Computed values

compound & space group & case & functional & result \\
\hline
RuNi$_2$Cu(11$\bar{2}$0) surface & R3m & 3.8 Å thick & PBEsol+DMFT & max. long-lived d moment (PM state) 0.592 μ_B; largest instantaneous d-electron local moment 1.694 μ_B; quasiparticle mass enhancement factor m*/m$_b$ 2.256 \\
Ca$_5$Ir$_3$O$_{12}$ & P$\bar{6}$2m & - & DFT (LDA) & DOS within ~0.4 eV of E$_F$ 0.538 states/eV per atom \\